Calculated properties

According to r²SCAN, ordered Ta0.5Nb0.5As2 [Cm] (-3% uniaxial strain parallel to [001]) has a volume of 17.8 Å³ per atom. At the HSE06 level, BaMgZnGa2 [I-4m2] (+2% uniaxial strain parallel to [110]) shows a volume of 24.4 Å³ per atom. At the PBEsol level, Ta2Ti2Ir3Rh [Fmmm] shows a volume of 15.1 Å³ per atom. According to PET-OMAD-S (machine-learned potential), In4BSb5 [Imm2] (+0.5% equibiaxial strain in (001)) has a volume of 30.6 Å³ per atom. At the r²SCAN level, Sr2ZnO2Br2 [C2/m] shows a volume of 22.0 Å³ per atom. At the PET-OMAD-S (machine-learned potential) level, Ag3Tl2BiO6 [C2/m] (+1.6% equibiaxial strain in (100)) shows a volume of 16.9 Å³ per atom. At the PET-MAD-S 1.6 (machine-learned potential) level, NbVB8 [C2/m] shows a volume of 8.4 Å³ per atom. According to PBEsol, ZnTlAlSe3Te [P1] has a volume of 27.0 Å³ per atom. At the SevenNet-0 (machine-learned potential) level, Hf2Zr8CuAu [I4/mmm] shows a volume of 21.7 Å³ per atom. According to r²SCAN, SrScAgSe3 [Cmcm] has a volume of 24.1 Å³ per atom. At the r²SCAN level, SrAlF6 [Fm-3m] (+1.2% equibiaxial strain in (001)) shows a volume of 19.0 Å³ per atom. According to r2SCAN+rVV10, Zr4O [Pm-3m] has a volume of 18.7 Å³ per atom.